Computed values

Oxygen at the sulfur position (OS) in Ge4 S3 Se1 (P-1) (ordered-alloy cell, site 2i, Ge coordination number 3, mean interatomic distance to these Ge atoms 2.43 Å) was studied in DD-RSH-CAM, where its d_min(O–Ge), q = 0 equals 1.98 angstrom, its distance of the O atom from the lattice site, charge 0 equals 0.52 angstrom, its d_min(O–Ge), q = -2 equals 1.82 angstrom and its distance of the O atom from the lattice site, charge -2 equals 0.70 angstrom.

Within r2SCAN+rVV10, oxygen at the selenium position (OSe) in Ge4 S1 Se3 (P-1) (ordered-alloy cell, site 2i, Ge coordination number 3, mean interatomic distance to these Ge atoms 2.56 Å) (remark: this charge state isn't settled) is found to have a d_min(O–Ge), q = -2 of 1.90 angstrom and a distance of the O atom from the lattice site, charge -2 of 0.83 angstrom.